Simulation summary

[DFT-r2SCAN] ZrAl2Sn (I4/mmm): elastic shear modulus = 66 GPa, Young's modulus = 164 GPa
[DFT-r2SCAN] (001)-oriented Sr3ZrTi2N6 surface (Pmmn): r²SCAN adsorption energy E_ads of molecularly adsorbed CH4 = -0.13 eV